At the r2SCAN level, MgAl<sub>2</sub>GeN<sub>4</sub> [I-42m, no. 121] shows a bulk modulus B<sub>0</sub> of 189 GPa. According to r2SCAN, Hf<sub>3</sub>Co<sub>2</sub>Rh [P4/mmm, no. 123] has a bulk modulus B<sub>0</sub> of 164 GPa. At the r2SCAN level, ScV<sub>4</sub>Si<sub>3</sub> [Amm2, no. 38] shows a bulk modulus B<sub>0</sub> of 134 GPa. At the r2SCAN+U level, MgFeF<sub>5</sub> [P2<sub>1</sub>/c, no. 14] shows a bulk modulus B<sub>0</sub> of 64 GPa. At the r2SCAN level, La<sub>6</sub>IrO<sub>12</sub> [R-3, no. 148] shows a bulk modulus B<sub>0</sub> of 130 GPa. According to r2SCAN+U, Mn<sub>3</sub>O<sub>2</sub>(BO<sub>3</sub>) [P2/m, no. 10] has a bulk modulus B<sub>0</sub> of 164 GPa. According to r2SCAN, Sc<sub>3</sub>Mn<sub>2</sub>Si<sub>3</sub> [Cmcm, no. 63] has a bulk modulus B<sub>0</sub> of 99 GPa. At the r2SCAN level, Zr<sub>3</sub>NiRhCuAl<sub>3</sub> [P-6, no. 174] shows a bulk modulus B<sub>0</sub> of 145 GPa. At the r2SCAN+U level, Y<sub>2</sub>CrO<sub>5</sub> [Pnma, no. 62] shows a bulk modulus B<sub>0</sub> of 144 GPa. At the r2SCAN level, Ca<sub>2</sub>LaZn<sub>2</sub> [Cmcm, no. 63] shows a bulk modulus B<sub>0</sub> of 31 GPa. At the r2SCAN level, Ti<sub>6</sub>SnSb [Pm-3, no. 200] shows a bulk modulus B<sub>0</sub> of 114 GPa. At the r2SCAN level, kröhnkite-type Na<sub>2</sub>Cd(SO<sub>4</sub>)<sub>2</sub>·2H<sub>2</sub>O shows a bulk modulus B<sub>0</sub> of 42 GPa. According to r2SCAN, HfTi<sub>2</sub>N<sub>4</sub> [Cmcm, no. 63] has a bulk modulus B<sub>0</sub> of 266 GPa. At the r2SCAN level, Pd5SbSe [P4/mmm] shows a bulk modulus B<sub>0</sub> of 138 GPa. At the r2SCAN level, Pt<sub>6</sub>ZnGa<sub>8</sub> [R-3, no. 148] shows a bulk modulus B<sub>0</sub> of 157 GPa. At the r2SCAN level, ThCr2Si2-type BaRu2As2 [I4/mmm] shows a bulk modulus B<sub>0</sub> of 85 GPa.